DFT results

rev-vdW-DF2//r2SCAN+rVV10 predicts that (cyclopentadienyl)tris(dimethylamido)hafnium adsorbed on (-111) facet of monoclinic HfO2 bearing 2.3 terminal and 6.9 bridging chlorine atoms per square nanometer (simulation cell cross-section 1.31 nm²) (remark: not checked against measurements; includes the strain of a crowded layer) has an adsorption energy of the intact molecule, negative when bound of -0.66 eV.